Calculated properties

| Formula | Space group | System | Functional | Density of states N(E) averaged over approximately E_F ± 0.2 eV [states/eV per atom] |
|---|---|---|---|---|
| V7W2Mo2 (001) | #12 | film thickness 17.1 Å | r2SCAN+rVV10 | 0.933 |